Computed values

PBEsol ΔSCF on r²SCAN+rVV10 geometries run on clean (0001) surface of α-quartz SiO₂, reconstructed into siloxane bridges, N atom (in C2H6N; bonded to 2 C, and to Si of the surface) of the adsorbed product of the step SiMe3(NMe2) → SiMe3* + NMe2*, coverage 0.70 × 10¹⁴ cm⁻² (remark: its lab check passed, but had no case like this; the product may have lower forms) finished: core-level N 1s binding energy (from the vacuum level of the adsorbate-free surface, calibrated to one measured line) = 404.28 eV
PBEsol ΔSCF on r²SCAN+rVV10 geometries run on amorphous Si₃N₄ slab with 4.3 F/nm² and 4.3 NH/nm² on its surface, N atom (bonded to 2 C, and to Si of the surface) of intact adsorbed pyridine, coverage 0.86 × 10¹⁴ cm⁻² (remark: its lab check passed, but had no case like this; one small patch, and a learned potential made the glass; the surface is metastable, as it has a lower form; less sure, as electrons probably drifted into a level that the hole pulls down) finished: core-level N 1s binding energy (from the vacuum level of the adsorbate-free surface, calibrated to one measured line) = 405.81 eV, core-level N 1s binding-energy shift (relative to the substrate's own line) = 2.88 eV
PBEsol ΔSCF on r²SCAN+rVV10 geometries run on hydroxylated hexagonal La₂O₃(0001) (10.0 OH/nm²), N atom (in C9H24HfN3; bonded to 2 C and Hf; accepting an H bond from O; one of 3 alike) of the adsorbed product of the step O-H* + Hf(NEtMe)4 → O-Hf(NEtMe)3* + HNEtMe, coverage 0.83 × 10¹⁴ cm⁻² (remark: its lab check passed, but had no case like this; one of several forms of this termination; the surface is metastable, as it has a lower form; the product may have lower forms; a little less sure, as it converged slowly) finished: core-level N 1s binding energy (from the vacuum level of the adsorbate-free surface, calibrated to one measured line) = 401.37 eV
r²SCAN ΔSCF on r²SCAN+rVV10 geometries run on fluorinated monoclinic HfO2(-111), with 18.3 F per nm², N atom (bonded to 2 C and Zr, and to Hf of the surface; one of 2 alike) of intact adsorbed Zr(NMe2)4, coverage 0.76 per nm² (remark: its lab check passed, but had no case like this; the surface is metastable, as it has a lower form; a bond of the surface opens) finished: core-level N 1s binding energy (from the vacuum level of the adsorbate-free surface, calibrated to one measured line) = 404.87 eV
RPBE ΔSCF on r²SCAN+rVV10 geometries run on bare Mo(110), N atom (bonded to 2 C and Mo, and to Mo of the surface; one of 3 alike) of intact adsorbed Mo(NMe2)4, coverage 0.89 per nm² (remark: its lab check passed, but had no case like this; partly dissociated, with a bond stretched by over 18%) finished: core-level N 1s binding energy (from the Fermi level, calibrated to one measured line) = 398.50 eV
RPBE ΔSCF on r²SCAN+rVV10 geometries run on (111) surface of TiN with a full NH overlayer where the next nitrogen layer would lie, surface N atom (bonded to H and 3 Ti, and to Zr of the adsorbate; donating an H bond to Cl; 0.1 Å above the adsorbate-free surface's top heavy atom; one of 3 alike) beside intact adsorbed ZrCl4, coverage 1.08 × 10¹⁴ cm⁻² (remark: its lab check passed, but had no case like this; an idealized termination) finished: core-level N 1s binding energy (from the Fermi level, calibrated to one measured line) = 396.80 eV, core-level N 1s binding-energy shift (relative to the substrate's own line) = -0.42 eV
HSE06 ΔSCF on r²SCAN+rVV10 geometries run on clean Ge(100)-p(2×2) surface with asymmetric dimers, N atom (in C6H18N3Ti; bonded to 2 C and Ti; one of 2 alike) of the adsorbed product of the step Ti(NMe2)4 → Ti(NMe2)3* + NMe2*, coverage 0.78 × 10¹⁴ cm⁻² (remark: its lab check passed, but had no case like this; the product may have lower forms) finished: core-level N 1s binding energy (from the vacuum level of the adsorbate-free surface, calibrated to one measured line) = 403.14 eV